crystal; space group; system; functional; remark; result; experimental value
monoclinic MgCd3ZnTe5; No. 8; -; r2SCAN; -; "cell length a 15.11 Å; b-axis length 4.554 Å; c-axis lattice parameter 11.17 Å; ρ_calc 5.278 g/cc; ⟨dNN⟩ 2.750 Å; angle between the a and c axes of the conventional cell 119.4 deg"; -
Cu2Sc2S3Se; C2; at 1 GPa; PBEsol; -; "cell length a 12.45 Å; b-axis length 5.490 Å; c-axis lattice parameter 5.313 Å; ρ_calc 3.923 g/cc; ⟨dNN⟩ 2.328 Å; smallest first-neighbour distance of scandium 2.428 Å"; -
Cu2CdGeTe4; I-4; -; PBE; -; "cell length a 6.184 Å; c-axis lattice parameter 12.40 Å; ρ_calc 5.759 g/cc; ⟨dNN⟩ 2.633 Å; smallest first-neighbour distance of germanium 2.697 Å; maximum first-shell bond length around germanium 2.697 Å"; Cu2CdGeTe4 (tetragonal, I-42m): density = 6.05 g/cm³
monoclinic NaFeSn2O6; No. 15; +0.8% (001) biaxial strain; r2SCAN; not the ground state; "cell length a 11.61 Å; b-axis length 9.057 Å; c-axis lattice parameter 5.738 Å; ρ_calc 4.912 g/cc; ⟨dNN⟩ 2.023 Å; smallest first-neighbour distance of iron 2.016 Å"; -
monoclinic Pd2GeBi; No. 8; pressurized to 5 GPa; PBE; -; "cell length a 6.932 Å; b-axis length 8.389 Å; c-axis lattice parameter 5.374 Å; ρ_calc 11.04 g/cc; ⟨dNN⟩ 2.698 Å; smallest first-neighbour distance of germanium 2.627 Å"; -
orthorhombic InGa3AlSb5; No. 44; -; PBE; -; "cell length a 4.460 Å; b-axis length 4.461 Å; c-axis lattice parameter 31.48 Å; ρ_calc 5.089 g/cc; ⟨dNN⟩ 2.716 Å"; -
tetragonal LuNi2B2C; No. 139; +2.4% (110) biaxial strain; PBEsol; -; "cell length a 3.453 Å; c-axis lattice parameter 10.72 Å; ρ_calc 8.475 g/cc; ⟨dNN⟩ 1.849 Å; smallest first-neighbour distance of carbon 1.507 Å; maximum first-shell bond length around carbon 1.507 Å"; unstrained LuNi2B2C (I4/mmm): a = 3.472 Å (298 K)
Ba2LaNbO6; C2/m; -; PBEsol; -; "cell length a 10.47 Å; b-axis length 6.054 Å; c-axis lattice parameter 6.145 Å; ρ_calc 6.277 g/cc; ⟨dNN⟩ 2.175 Å; angle between the a and c axes of the conventional cell 125.1 deg"; -